Task: estimate the r2SCAN result for ZnCs2Si in #63.
Answer: orientationally averaged effective hole mass (harmonic average) 0.623 m_e

Task: estimate the r2SCAN result for orthorhombic Ag$_2$NaCl$_3$ in Immm (remark: doubtful).
Answer: orientationally averaged effective hole mass (harmonic average) 1.267 m_e

Task: estimate the TPSS result for ScTlS2 in R-3m.
Answer: orientationally averaged effective hole mass (harmonic average) 0.328 m_e

Q: What does HSE06 give for Sn2Si3Ge3 in Cm?
A: The orientationally averaged effective hole mass (harmonic average) is 0.116 m_e, the highest zone-center phonon frequency of the computed cell is 389.0 cm-1 and the enthalpy of mixing ΔH$_{mix}$ from the Imm2 end members SnSi$_3$ and SnGe$_3$ is 11.68 meV per atom.

Task: estimate the MS0 result for rhombohedral Sn$_2$LiNaF$_6$ in R3.
Answer: orientationally averaged effective hole mass (harmonic average) 2.614 m_e

Q: What does r2SCAN give for orthorhombic Mg$_2$PSb$_3$ in Cmc2$_1$?
A: The orientationally averaged effective hole mass (harmonic average) is 0.175 m_e.

Task: estimate the PBEsol result for orthorhombic ZnHgS$_2$ in Pmn2$_1$ (remark: doubtful).
Answer: orientationally averaged effective hole mass (harmonic average) 0.196 m_e

Q: What does PBEsol give for triclinic Zr$_3$HfO$_8$ in P1?
A: The orientationally averaged effective hole mass (harmonic average) is 1.921 m_e, the modulus of rigidity (Hill average) is 106.5 GPa, the Young's modulus (Voigt–Reuss–Hill average) is 273.7 GPa, the highest zone-center phonon frequency of the computed cell is 715.2 cm-1, the enthalpy of mixing ΔH$_{mix}$ from the Pca21 end members HfO$_2$ and ZrO$_2$ is 0.150 meV per atom and the Poisson's ratio from the Hill-averaged bulk and shear moduli is 0.285.

Q: What does LDA give for trigonal CdAgLaAs$_2$ in P3m1 (remark: doubtful: the gap is so narrow that the bands may be inverted)?
A: The orientationally averaged effective hole mass (harmonic average) is 0.075 m_e.

Q: What does PBEsol give for orthorhombic Zn$_2$Cd$_2$MgSe$_5$ in Imm2?
A: The orientationally averaged effective hole mass (harmonic average) is 0.260 m_e, the modulus of rigidity (Hill average) is 19.18 GPa, the Young's modulus (Voigt–Reuss–Hill average) is 51.60 GPa, the Poisson's ratio from the Hill-averaged bulk and shear moduli is 0.345 and the longitudinal acoustic velocity (polycrystalline average) is 3.996 km s⁻¹.

Q: What does LAK give for trigonal RhRbTe$_2$ in P$\bar{3}$m1?
A: The orientationally averaged effective hole mass (harmonic average) is 0.591 m_e.

Q: What does PBEsol give for monoclinic Al$_2$GaScN$_4$ in Pm?
A: The orientationally averaged effective hole mass (harmonic average) is 2.749 m_e, the modulus of rigidity (Hill average) is 81.55 GPa, the Young's modulus (Voigt–Reuss–Hill average) is 212.3 GPa, the Poisson's ratio from the Hill-averaged bulk and shear moduli is 0.302 and the longitudinal acoustic velocity (polycrystalline average) is 8.428 km s⁻¹.

Q: What does PBEsol give for HgZn4S5 in I-4m2?
A: The orientationally averaged effective hole mass (harmonic average) is 0.329 m_e, the modulus of rigidity (Hill average) is 29.36 GPa, the Young's modulus (Voigt–Reuss–Hill average) is 77.88 GPa, the C$_{11}$ is 121.5 GPa and the C$_{12}$ is 38.14 GPa.

Task: estimate the vdW-DF3-opt1 result for ZnCN2 in R-3m (remark: doubtful).
Answer: orientationally averaged effective hole mass (harmonic average) 0.868 m_e

Q: What does PBEsol give for hexagonal CdPbSSe in P6$_3$mc?
A: The orientationally averaged effective hole mass (harmonic average) is 0.765 m_e.

Q: What does N12 give for monoclinic Bi$_2$Sn$_2$S$_5$ in Cm (remark: doubtful)?
A: The orientationally averaged effective hole mass (harmonic average) is 0.337 m_e.